Simulation summary

r²SCAN predicts that FHKRb [R3m, No. 160] has a K quadrupolar coupling magnitude of 1.16 MHz, a K NQR frequency ν$_{NQR}$ (highest line) of 0.581 MHz, a principal EFG component V$_{zz}$ at the H site of 0.015 ×10²¹ V/m², a H quadrupolar asymmetry parameter η$_{Q}$ of 0.00, a H quadrupolar coupling magnitude of 0.0011 MHz and a H NQR frequency ν$_{NQR}$ (highest line) of 0.0008 MHz.